Simulation summary

compound, symmetry, case, functional, remark, calculated bandgap energy [eV]
Sc₂Ir₃Zn (112̄0) surface, No. 164, t_film = 13.3 Å, HSE06 hybrid DFT, -, 0.00
Si4CSn3, Pmm2, -, optB88-vdW, -, 0.00
Ta₁₀Nb, -, "(001)-oriented film, ~7 Å thick ({510} of the parent cubic lattice)", DFT-LDA, -, 0.00
In6Al3GaP4As6, Pm, -, PBE0, -, 1.83
Rh₂Pt (100) surface, No. 139, t_film = 6.8 Å, HSE06 hybrid DFT, -, 0.00
Ca₂NiCu, No. 160, -, DFT-LDA, -, 0.00
NbVSb₄ (010) surface, No. 8, t_film = 7.2 Å, HSE06 hybrid DFT, -, 0.00
BaSr3S4, P4/mmm, "(110) surface, 12.2 Å film", DFT (PBEsol), -, 2.14
Ba₂VO₄, No. 139, -, sX-LDA, -, 3.02
Sc₂Ga₃AlN₆ (010) surface, No. 65, t_film = 12.8 Å, sX-LDA, -, 1.18
LaNdNi₄Ge₂Sb₂, No. 74, -, PBEsol+DMFT, 4f levels left out, 0.00
RbBrF₂ (112̄0) surface, No. 166, t_film = 6.8 Å, GW (G0W0 from PBE), doubtful, 7.83